First-principles data

Calculations on the Te_S defect (site 3 of 3) in ordered VS1.5Se0.5 (P3m1) (1 in 12) with PBE+D3(BJ) yield a density of states within about 0.4 eV of the Fermi energy of 0.493 states/eV per atom, a degree of spin polarisation around EF of -14.77 %, a net magnetic moment of the simulation cell (spin only) of 6.634 μ_B and a maximum site-projected spin moment of 0.767 μ_B.

Calculations on a film, in (001) orientation, of indium (about 12 Å thick) with GGA-PBEsol (remark: doubtful) yield a density of states within about 0.2 eV of the Fermi energy of 0.479 states/eV per atom.

With PBEsol+D3(BJ), we obtain for the (11-20) surface of CuPt-ordered InGaP2 (R3m) (8.0 Å film) an E_vac − E_VBM of 5.34 eV.

Calculations on a 2D form of ordered CrI0.5Br2.5 with vdW-DF2 yield a net spin moment of 0.75 μ_B/atom.

With r2SCAN meta-GGA, we obtain for MgZn4S2O3 (Cm) a volume per atom of 14.6 A^3/atom.

Calculations on a (11-20) slab of Y2CoAgSb2 (R3m) (6.8 Å film) with WC (remark: doubtful: it includes the strain energy of another functional's geometry) yield a specific surface energy of 1.28 J/m².

Calculations on ZrSi3O8 (P2/m) with rigid-ion Morse (force field) yield a volume per atom of 9.4 A^3/atom.

With PET-OMat-S (machine-learned potential), we obtain for ordered Hf0.2Ti0.2Zr0.6N (Imm2) a polycrystalline shear wave velocity of 4.047 km/s and a Debye temperature from elastic constants of 592.4 K.

With GGA-PBEsol, we obtain for Al5InAs5P (Cm) a D_calc of 3.900 g/cm3, an average nearest-neighbor distance of 2.436 Å, a unit-cell edge length a of 6.996 Å, a b-axis length of 12.11 Å, a lattice constant c of 6.986 Å and an angle β between the conventional lattice vectors a and c of 109.4 °.

With r2SCAN+rVV10, we obtain for a (100) slab of CoNiB2 (Pmn21) (5.9 Å film) an electronic density of states at the Fermi level N(EF) of 0.576 states/eV per atom.

With PBEsol+D3, we obtain for As substituting for S (site 1 of 2) in Ga2SeS (R3m) (1 in 8) (remark: doubtful: it includes the strain energy of another functional's geometry) a substitutional energy of 1.73 eV.

With r2SCAN meta-GGA, we obtain for a (11-20) slab of ordered Mg0.5Zn0.5O (R3m) (8.1 Å film) a theoretical energy gap of 2.43 eV. As measured, Mg0.5Zn0.5O (alloy) has a band gap of 4.5 eV (film, metastable solid solution).

Calculations on a sheet of Sb4S3Se3 (Pmn21) (1 layer) with r2SCAN+D3(BJ) yield a harmonic mean of the directional hole effective masses of 0.393 mₑ.

Calculations on ordered HfS1.5Se0.5 (P3m1) (under -1.5% of biaxial strain in the (0001) plane) with DFT-LDA yield a theoretical energy separation between the highest filled and lowest empty states of 0.131 eV.

Calculations on a (110) slab of rutile magnesium fluoride (P42/mnm) (13.1 Å film) with r2SCAN meta-GGA yield an EA of 2.54 eV.

With MACE-MPA-0 (machine-learned potential), we obtain for a (11-20) slab of CuPt-ordered GaP0.5As0.5 (6.0 Å film) a specific surface energy of 0.64 J/m².

With r2SCAN meta-GGA, we obtain for the V_Sc^0 defect (site 1 of 2) in Sc2In3AlN6 (Pm) (24-atom cell) a mean outward relaxation of the nearest neighbours around the defect of 0.152 Å and a maximum host-atom displacement of 0.175 Å.

Calculations on a (10-10) slab of CoAg (R-3m) (4.7 Å film) with GGA-PBE yield a theoretical energy gap of 0.00 eV.

Calculations on a 2D form of vanadium diselenide (P-3m1) (2 layers) with PBE+D3(BJ) yield an average nearest-neighbor distance of 2.474 Å, an out-of-plane distance between the outermost atoms of 9.172 Å and a mean interlayer spacing ⟨d⟩ of 5.996 Å.

With PBE+D3(BJ), we obtain for a 2D form of SbGaSe2Te (R3m) (2 layers) a cleavage energy Ecl of 0.49 J/m².

Calculations on CrFe (Pm-3m) with GGA-PBE yield a D_calc of 7.945 g/cm3, an average nearest-neighbor distance of 2.446 Å, an average distance from Cr to its 8 nearest neighbors of 2.446 Å and an average distance from Fe to its 8 nearest neighbors of 2.446 Å.

Calculations on the V_Nb^0 defect (5-fold site) in ordered NbS1.5Te0.5 (Pmn21) (24-atom cell) with PBE+D3(BJ) yield a mean outward relaxation of the nearest neighbours around the defect of -0.102 Å and a maximum host-atom displacement of 1.393 Å.

With GGA-PBEsol, we obtain for the (100) surface of MgIn3 (I4/mmm) (11.5 Å film) (remark: doubtful: it includes the strain energy of another functional's geometry) a specific surface energy of 0.59 J/m².

With HSE06@PBE, we obtain for Mg2ZnO3 (P-3m1) a theoretical energy gap of 4.98 eV.